Relaxed structures from a DFT study of Ti on Ga's site in GaAlSb2 (P-4m2)

They can include metastable forms and reference structures, such as a clean host or a free molecule. Learned potentials proposed many of the starting structures, and made any amorphous part.

A periodic cell (Al12Ga11Sb24Ti, charge -1, net moment 2 μB), relaxed in HSE06:
48
Lattice="-4.3383 -8.6766 -6.1288 4.3383 -8.6766 6.1288 -8.6766 4.3383 6.1288" pbc="T T T"
Ti -4.337 -8.671 -6.122
Al -2.171 -10.884 -3.044
Al -6.498 -6.473 -3.047
Al -2.165 -6.454 -3.037
Sb -2.158 -8.669 -1.564
Sb -2.159 -13.048 -1.525
Sb -6.502 -8.672 -1.541
Sb -6.496 -4.321 -1.503
Sb -2.136 -4.299 -1.51
Ga -0.013 -13.03 0.018
Ga -4.319 -8.663 -0.028
Ga -0.012 -8.674 -0.01
Ga -8.671 -4.326 -0.009
Ga -4.314 -4.324 0.003
Ga 0.013 -4.327 0.026
Sb -4.32 -10.83 1.49
Sb -0.014 -10.844 1.487
Sb -8.682 -6.506 1.523
Sb -4.34 -6.504 1.518
Sb -0.013 -6.512 1.498
Sb -8.687 -2.16 1.529
Sb -4.327 -2.161 1.53
Sb 0.015 -15.115 1.603
Sb 0.003 -2.234 1.598
Al -6.474 -10.854 3.036
Al 2.133 -10.844 3.039
Al 2.138 -6.523 3.044
Al -2.166 -10.85 3.057
Al -6.512 -6.513 3.063
Al -2.172 -6.513 3.062
Al -6.507 -2.16 3.058
Al -2.161 -2.202 3.091
Sb -6.435 -13.014 4.533
Sb 2.104 -8.689 4.531
Sb -6.531 -8.69 4.586
Sb -2.2 -8.684 4.593
Sb -2.198 -4.362 4.623
Sb -6.511 -4.335 4.591
Sb -6.507 0.008 4.593
Ga -4.365 -8.677 6.122
Ga -0.01 -8.69 6.086
Ga 0.001 -4.347 6.123
Ga -4.334 -0.002 6.125
Ga -4.358 -4.357 6.154
Sb 0.024 -6.532 7.626
Sb -4.343 -6.528 7.671
Sb -4.342 -2.17 7.655
Al -2.129 -6.502 9.17

A periodic cell (Al12Ga11Sb24Ti, net moment 1 μB), relaxed in HSE06:
48
Lattice="-4.3383 -8.6766 -6.1288 4.3383 -8.6766 6.1288 -8.6766 4.3383 6.1288" pbc="T T T"
Ti -4.341 -8.672 -6.102
Al -6.519 -6.491 -3.047
Sb -2.173 -13.028 -1.53
Sb -6.499 -8.679 -1.537
Sb -2.168 -8.675 -1.546
Sb -6.491 -4.327 -1.524
Sb -2.162 -4.32 -1.534
Ga -4.33 -8.673 -0.009
Ga -8.643 -4.338 0.006
Ga -4.324 -4.336 0.001
Sb -4.331 -10.843 1.512
Sb -0.006 -10.827 1.516
Sb -8.667 -6.515 1.522
Sb -4.332 -6.508 1.516
Sb -0.007 -6.523 1.515
Sb -8.673 -2.165 1.524
Sb -4.336 -2.169 1.522
Sb -0.007 -15.095 1.561
Sb 0.014 -2.259 1.553
Al -6.496 -10.847 3.05
Al -2.171 -10.846 3.061
Al -10.829 -6.525 3.074
Al -6.499 -6.508 3.057
Al -2.171 -6.508 3.061
Al -10.835 -2.151 3.07
Al -6.504 -2.174 3.06
Al -2.173 -2.182 3.073
Sb -6.446 -13.024 4.578
Sb -6.511 -8.678 4.584
Sb -2.198 -8.678 4.588
Sb 2.101 -8.668 4.578
Sb -6.507 -4.342 4.59
Sb -2.18 -4.347 4.601
Sb -6.494 -0.005 4.586
Ga -4.354 -8.677 6.127
Ga -0.045 -8.68 6.123
Ga -8.681 -8.641 6.11
Ga -8.678 -4.336 6.114
Ga -4.346 -4.345 6.131
Ga -0.007 -4.337 6.125
Ga -8.666 -0.037 6.106
Ga -4.33 -0.005 6.125
Sb 0.005 -6.51 7.641
Sb -4.336 -2.175 7.649
Sb -4.338 -6.512 7.654
Al -6.515 -6.503 9.177
Al -2.154 -6.515 9.178
Al -6.517 -2.165 9.173

A periodic cell (Al12Ga11Sb24Ti, charge -2, net moment 1 μB), relaxed in HSE06:
48
Lattice="-4.3383 -8.6766 -6.1288 4.3383 -8.6766 6.1288 -8.6766 4.3383 6.1288" pbc="T T T"
Al -6.51 -6.477 -3.053
Al -2.184 -10.892 -3.034
Al -2.181 -6.44 -3.024
Sb -2.171 -8.667 -1.566
Sb -2.152 -13.059 -1.527
Sb -6.504 -8.664 -1.541
Sb -6.486 -4.31 -1.512
Sb -2.127 -4.287 -1.503
Ga -0.002 -13.034 0.037
Ga -8.666 -8.675 0.006
Ga -4.326 -8.657 -0.02
Ga -0.022 -8.675 -0.02
Ti -12.957 -4.331 0.005
Ga -8.658 -4.321 -0.01
Ga -4.304 -4.312 0.017
Ga 0.027 -4.323 0.05
Sb -4.323 -10.829 1.474
Sb -0.021 -10.829 1.489
Sb -8.693 -6.498 1.527
Sb -4.349 -6.506 1.513
Sb -0.021 -6.531 1.502
Sb -8.702 -2.169 1.539
Sb -4.337 -2.148 1.53
Sb 0.005 -15.135 1.607
Sb -0.002 -2.211 1.599
Al -6.476 -10.842 3.018
Al 2.128 -10.828 3.048
Al -2.177 -10.837 3.054
Al -6.516 -6.526 3.063
Al -2.184 -6.53 3.059
Al 2.134 -6.545 3.052
Al -2.168 -2.185 3.086
Al -6.513 -2.149 3.059
Sb -6.408 -13.01 4.501
Sb -6.522 -8.696 4.589
Sb -2.2 -8.687 4.593
Sb 2.147 -8.693 4.568
Sb -2.196 -4.369 4.599
Sb -6.518 -4.337 4.58
Sb -6.502 0.013 4.596
Ga -4.358 -8.682 6.133
Ga 0.006 -8.7 6.076
Ga -4.356 -4.363 6.138
Ga 0.004 -4.363 6.125
Sb 0.015 -6.55 7.616
Sb -4.354 -2.178 7.647
Sb -4.356 -6.523 7.667
Al -2.136 -6.512 9.159

A periodic cell (Al12Ga11Sb24Ti, charge +1), relaxed in DD-RSH-CAM:
48
Lattice="-4.3383 -8.6766 -6.1288 4.3383 -8.6766 6.1288 -8.6766 4.3383 6.1288" pbc="T T T"
Ti -4.341 -8.666 -6.091
Al -6.528 -6.512 -3.054
Sb -2.182 -13.013 -1.539
Sb -6.494 -8.68 -1.537
Sb -2.174 -8.674 -1.54
Sb -6.514 -4.341 -1.538
Sb -2.179 -4.328 -1.537
Ga -4.334 -8.675 0.004
Ga -8.66 -4.345 0.028
Ga -4.345 -4.346 0.002
Sb 0 -15.134 1.537
Sb -4.335 -10.847 1.531
Sb 0.001 -10.838 1.532
Sb -8.67 -6.525 1.53
Sb -4.335 -6.508 1.526
Sb 0.007 -6.515 1.529
Sb -8.672 -2.161 1.526
Sb -4.339 -2.179 1.528
Sb -0.004 -2.208 1.526
Al -6.511 -10.836 3.05
Al -2.17 -10.851 3.064
Al -10.831 -6.503 3.065
Al -6.5 -6.506 3.059
Al -2.168 -6.504 3.058
Al -10.824 -2.165 3.069
Al -6.505 -2.178 3.059
Al -2.189 -2.173 3.076
Sb -6.516 -13.014 4.606
Sb -6.489 -8.679 4.578
Sb -2.17 -8.676 4.579
Sb 2.164 -8.674 4.611
Sb -6.508 -4.342 4.585
Sb -2.175 -4.344 4.59
Sb -6.488 -0.007 4.578
Ga -4.331 -8.675 6.125
Ga -8.67 -8.637 6.075
Ga -8.674 -4.337 6.114
Ga -4.343 -4.342 6.12
Ga -0.011 -4.33 6.128
Ga -8.666 -0.035 6.077
Ga -4.329 -0.008 6.124
Ga -0.036 -8.68 6.153
Sb -4.336 -2.178 7.649
Sb -4.336 -6.507 7.651
Sb -0.009 -6.498 7.657
Al -6.496 -6.517 9.179
Al -2.178 -6.52 9.186
Al -6.494 -2.153 9.182

A periodic cell (Al12Ga11Sb24Ti, charge -1, net moment 2 μB), relaxed in DD-RSH-CAM:
48
Lattice="-4.3383 -8.6766 -6.1288 4.3383 -8.6766 6.1288 -8.6766 4.3383 6.1288" pbc="T T T"
Ti -4.336 -8.671 -6.12
Al -2.169 -10.886 -3.041
Al -6.5 -6.47 -3.044
Al -2.163 -6.451 -3.033
Sb -2.156 -8.669 -1.571
Sb -2.159 -13.051 -1.53
Sb -6.503 -8.672 -1.548
Sb -6.496 -4.318 -1.506
Sb -2.135 -4.296 -1.513
Ga -0.013 -13.03 0.018
Ga -4.318 -8.661 -0.031
Ga -0.012 -8.674 -0.011
Ga -8.671 -4.325 -0.009
Ga -4.312 -4.324 0.004
Ga 0.015 -4.326 0.026
Sb -4.318 -10.828 1.493
Sb -0.017 -10.845 1.491
Sb -8.683 -6.506 1.529
Sb -4.34 -6.505 1.524
Sb -0.016 -6.513 1.502
Sb -8.687 -2.161 1.537
Sb -4.327 -2.16 1.536
Sb 0.014 -15.106 1.617
Sb 0.003 -2.243 1.613
Al -6.472 -10.853 3.032
Al 2.13 -10.846 3.035
Al 2.135 -6.523 3.041
Al -2.166 -10.851 3.057
Al -6.513 -6.513 3.062
Al -2.172 -6.513 3.062
Al -6.506 -2.16 3.058
Al -2.163 -2.205 3.095
Sb -6.427 -13.013 4.518
Sb 2.099 -8.689 4.516
Sb -6.531 -8.69 4.58
Sb -2.202 -8.685 4.586
Sb -2.2 -4.364 4.621
Sb -6.51 -4.335 4.585
Sb -6.506 0.009 4.586
Ga -4.366 -8.677 6.122
Ga -0.01 -8.691 6.083
Ga 0.001 -4.348 6.123
Ga -4.333 -0.002 6.125
Ga -4.36 -4.358 6.157
Sb 0.027 -6.534 7.63
Sb -4.343 -6.529 7.677
Sb -4.342 -2.17 7.662
Al -2.127 -6.504 9.166

A periodic cell (Al12Ga11Sb24Ti, net moment 1 μB), relaxed in DD-RSH-CAM:
48
Lattice="-4.3383 -8.6766 -6.1288 4.3383 -8.6766 6.1288 -8.6766 4.3383 6.1288" pbc="T T T"
Ti -4.341 -8.671 -6.096
Al -6.518 -6.492 -3.048
Sb -2.168 -8.674 -1.554
Sb -2.175 -13.028 -1.537
Sb -6.499 -8.679 -1.544
Sb -6.489 -4.327 -1.53
Sb -2.16 -4.319 -1.539
Ga -4.329 -8.673 -0.01
Ga -8.641 -4.338 0.006
Ga -4.323 -4.336 0.001
Sb -4.33 -10.842 1.517
Sb -0.007 -10.827 1.521
Sb -8.669 -6.515 1.527
Sb -4.332 -6.508 1.522
Sb -0.007 -6.525 1.521
Sb -8.674 -2.166 1.53
Sb -4.336 -2.169 1.528
Sb -0.006 -15.089 1.565
Sb 0.012 -2.263 1.557
Al -6.494 -10.848 3.05
Al -2.171 -10.846 3.061
Al -10.831 -6.524 3.073
Al -6.5 -6.508 3.056
Al -2.171 -6.508 3.061
Al -6.503 -2.173 3.06
Al -2.173 -2.184 3.074
Al -10.835 -2.148 3.07
Sb -6.445 -13.023 4.574
Sb -6.51 -8.679 4.577
Sb -2.199 -8.678 4.582
Sb 2.099 -8.669 4.575
Sb -6.507 -4.342 4.584
Sb -2.181 -4.348 4.596
Sb -6.492 -0.003 4.578
Ga -4.354 -8.677 6.128
Ga -0.047 -8.68 6.123
Ga -8.682 -8.638 6.106
Ga -8.678 -4.337 6.113
Ga -4.346 -4.346 6.131
Ga -0.007 -4.337 6.126
Ga -8.664 -0.04 6.105
Ga -4.329 -0.006 6.125
Sb 0.006 -6.51 7.647
Sb -4.339 -6.512 7.66
Sb -4.335 -2.175 7.656
Al -6.516 -6.501 9.177
Al -2.155 -6.513 9.178
Al -6.517 -2.167 9.174

A periodic cell (Al12Ga11Sb24Ti, charge -2, net moment 3 μB), relaxed in DD-RSH-CAM:
48
Lattice="-4.3383 -8.6766 -6.1288 4.3383 -8.6766 6.1288 -8.6766 4.3383 6.1288" pbc="T T T"
Al -2.177 -10.895 -3.03
Al -6.514 -6.477 -3.046
Al -2.174 -6.438 -3.019
Sb -2.173 -8.667 -1.576
Sb -2.146 -13.06 -1.529
Sb -6.505 -8.666 -1.546
Sb -6.483 -4.31 -1.518
Sb -2.123 -4.286 -1.503
Ga 0.008 -13.028 0.036
Ga -8.662 -8.673 0.014
Ga -4.326 -8.655 -0.023
Ga -0.023 -8.675 -0.025
Ti -12.968 -4.331 0.004
Ga -8.66 -4.323 -0.013
Ga -4.303 -4.314 0.022
Ga 0.036 -4.329 0.051
Sb -4.322 -10.823 1.477
Sb -0.025 -10.824 1.497
Sb -8.694 -6.493 1.533
Sb -4.352 -6.511 1.52
Sb -0.025 -6.536 1.51
Sb -8.702 -2.175 1.544
Sb -4.339 -2.144 1.538
Sb 0.006 -15.119 1.623
Sb -0.002 -2.226 1.617
Al -6.474 -10.837 3.015
Al 2.128 -10.836 3.041
Al 2.135 -6.535 3.044
Al -2.179 -10.837 3.054
Al -6.517 -6.529 3.062
Al -2.187 -6.528 3.059
Al -2.173 -2.187 3.094
Al -6.514 -2.145 3.06
Sb -6.404 -13.011 4.484
Sb 2.123 -8.691 4.542
Sb -6.512 -8.697 4.584
Sb -2.201 -8.685 4.583
Sb -2.198 -4.37 4.598
Sb -6.522 -4.337 4.565
Sb -6.494 0.013 4.593
Ga -4.351 -8.685 6.14
Ga -0.004 -8.701 6.077
Ga -4.364 -4.361 6.137
Ga 0.007 -4.361 6.127
Sb 0.016 -6.554 7.62
Sb -4.354 -6.521 7.668
Sb -4.351 -2.179 7.651
Al -2.135 -6.52 9.155
